DFT results

compound & system & functional & remark & partial charge of the reacting Cu atom at the transition state from Bader analysis [e] & partial charge of the reacting C atom at the transition state from Bader analysis [e] & partial charge of the reacting H atom at the transition state from Bader analysis [e] \\
\hline
Cu (111), bare & reaction Ru(EtCp)2 → C14H17Ru* + H* (by C-H scission; Ru(EtCp)2 = bis(ethylcyclopentadienyl)ruthenium) at a full inhibitor layer of HCOOH (bound by HCOOH → CHO2* + ½ H2; 6.7 per nm²), less one molecule per cell,, 1.48 nm² periodic slab model & r²SCAN+rVV10 & an unconfirmed saddle & 0.17 & -0.17 & -0.11 \\